First-principles data

Q: What does HISS give for O-vacancy defect near the interface of an amorphous SiO2 film on amorphous InGaZnO4 (model #2) (within non-crystalline SiO2, 0.5 Å from interface no. 2) (remark: one site in one model; a metastable level in HSE06; includes a wider rearrangement of the stack; the same calculation in HSE06 missed its lab check)?
A: The transition level above valence band of amorphous InGaZnO4 (+1/0) is 2.92 eV.

Task: estimate the TASK result for an O vacancy with 2 N in place of 2 O beside it near the interface of amorphous Al2O3 on amorphous InGaZnO4 (within non-crystalline Al2O3, 5.1 Å from interface no. 1) (remark: one site in one model; one charge is only metastable; the glass itself may hold the carrier; includes a wider rearrangement of the stack; the same calculation in HSE06 missed its lab check).
Answer: transition level above valence band of amorphous InGaZnO4 (+4/+3) -0.26 eV